Calculated properties

Within r2SCAN meta-GGA, Sr2Co2ScN3 (C2/m) is found to have a V/N of 15.5 Å^3/atom.
Within r2SCAN+rVV10, Ga2SnO3 (P2/m, #10) is found to have a V/N of 13.3 Å^3/atom.
Within r2SCAN meta-GGA, Ga2B (P1, #1) is found to have a V/N of 15.8 Å^3/atom.
Within r2SCAN meta-GGA, Ba4TiIr2O12 (P63mc, #186) is found to have a V/N of 14.6 Å^3/atom.